Formula  Symmetry  System  Method  Remark  Result
LaIrH₆  R3̄m  -  vdW-DF-cx  -  m_e* 0.59 m0
Sr2SiO4  I4/mmm  on the lattice of Ca2SiO4  HSE06  -  computed bandgap energy 5.7 eV
Mg3Y2Hf  P4/mmm  -  r2SCAN  -  ΔE_f 0.0 eV per atom
Pt3Ag2Cu  P-3m1  +2% uniaxial strain along [11-20]  r2SCAN  -  minimum optical phonon frequency ω_min at the Γ point (imaginary modes negative) 32.18 cm⁻¹
NbNiAs  P-62m  -  MACE-MPA-0 (machine-learned potential)  -  C44 86.01 GPa; ν_VRH 0.358; longitudinal sound velocity v_l (polycrystalline) 5.776 km/s; transverse wave speed c_T in a polycrystalline solid 2.716 km/s; Debye temperature derived from elastic moduli 374.5 K
La₂CuPS₅  Ima2  -  PET-OMat-S (machine-learned potential)  without LO-TO splitting  highest-frequency Γ mode without LO–TO splitting 457 cm⁻¹
Ta₅MoN₆  Imm2  -  r2SCAN  -  computed bandgap energy 0.0 eV
In₂Al₃AsBi₄  R3m  -  vdW-DF-cx  -  density of electronic states g(E) within roughly 0.2 eV on either side of the Fermi level 0.085 states/eV per atom